trigonal KSrScCl6 (space group P-31c); r2SCAN+rVV10; electron band mass 34.00 m_e
tetragonal YCoBC (space group P4/nmm); DFT (r2SCAN); magnetic moment per atom 0.00 μB per atom